Computed values

Task: estimate the RPBE result for rhodium self-diffusion along the Σ9 (221) symmetric grain boundary ([1-10] tilt axis) in fcc rhodium (remark: the same calculation in r2SCAN missed its lab check).
Answer: Rh vacancy migration energy along [1-10] 0.68 eV, Rh vacancy migration energy along [11-4] 0.68 eV, self-interstitial migration barrier along [1-10] (Rh) 0.84 eV and self-interstitial migration barrier along [11-4] (Rh) 1.05 eV